Simulation summary

r2SCAN+rVV10 predicts that initially bare hexagonal La2O3(0001), after replacing 3.3 O per nm² by 2 Cl each (1.20 nm² cell) (remark: a rebuilt layer, which a real surface needn't reach; from a provisional projection) has an arithmetic mean of the Cl-La ICOHP over added Cl atoms bonded to 3 La of -2.47 eV and a mean Cl-La bond order (ICOBI) for added Cl bonded to 3 La of 0.38.
PBEsol at r2SCAN's lattice predicts that Hᵢ–Sc_Mg in B1 magnesium oxide (defect charge 0, point group C3v) has a hydrogen–scandium bond distance in the defect center of 1.719 angstrom.
DD-r2SCAN predicts that V_O–C_O in monoclinic hafnium oxide (O sites with 4 Hf ligands, mean bond length 2.20 Å, and 3 Hf ligands, mean bond length 2.08 Å, net spin moment 1 μB when the charge is +1 and 0 μB when it is 0) (remark: one charge is never the lowest (negative U); such values missed their lab check) has a luminescence band width at 0 K for capture of an electron by the defect with charge +1 of 0.50 eV.
DFT (PBEsol) predicts that a 2-atom iron cluster supported on β-Si₃N₄(101̄0) bearing 4.5 NH₂ and 4.5 NH per square nanometre (not reacted with the substrate) (remark: the same calculation in r2SCAN+rVV10 missed its lab check; may include a change of the surface itself; an atom lies within the surface; the flat form isn't level) has an E(heaped or upright) − E(flat-lying) of 0.07 eV.